InTe, 2D slab, 180°-twisted bilayer, Te-on-In stacking by LDA => electron affinity 4.16 eV
SiGe in Pmma, (2,2) superlattice by HSE06 => computed band gap 0.94 eV [experimental value: Si0.5Ge0.5 (alloy, amorphous): optical gap 1.45 eV (film, hydrogenated a-Si,Ge:H, about 50 at.% Ge, glow discharge, Tauc plot)]
Ta2MoCo in Fm-3m by revPBE => density of states within about 0.4 eV of the Fermi level 0.682 states/eV per atom, spin polarisation near the Fermi level 32.64 %, largest spin moment on one atom 1.003 μB
PtSe2, sheet, two layers, parallel, Se over Pt by HSEsol => computed smallest direct gap 1.641 eV
MoSe2, 2D slab, 180°-twisted bilayer, Se-on-Mo stacking by SevenNet-l3i5+D3(BJ) (machine-learned potential) => binding energy of the two layers 0.523 J/m²
InSe, 2D slab, bilayer, one layer rotated by 180°, Se at the hollow site by r2SCAN => electron affinity 4.50 eV
Li2HfV in Pmmm by MS2 => density of states within about 0.4 eV of the Fermi level 0.796 states/eV per atom
Cd2SeSO8 in Amm2, 1 + 1 superlattice by PBE => energy of formation -1.11 eV per atom
AlInB2Sb4 in P-4m2, (2,2) superlattice by PBE+D3(BJ) => energy of formation 0.38 eV per atom
CdI2, 2D slab, parallel bilayer, I-on-I stacking by revPBE+D3(BJ)+SOC => electron affinity 3.72 eV
K2PtSe2 in Immm by PBE (remark: doubtful) => hole mass (harmonic mean over directions) 1.713 m_e
AlZnFe2Co4 in P4/mmm, 1 + 1 superlattice by SevenNet-0 (machine-learned potential) => energy of formation -0.17 eV per atom
Ag in C2/m by PBE => lattice constant a 4.117 Å, lattice constant b 4.174 Å, lattice constant c 2.909 Å, density 10.05 g/cm³, mean distance to the nearest neighbour 2.909 Å, β of the conventional cell 134.5 ° [experimental value: Ag (Fm-3m): density 10.5 g/cm³ (bulk)]
MoSeTe, 2D slab by vdW-DF => energy of formation -0.28 eV per atom
PdCuSn2 in Pmma by PBEsol => volume 19.1 Å³ per atom
CsRbCu2S4 in C2/m, (2,2) superlattice by r2SCAN => volume 33.8 Å³ per atom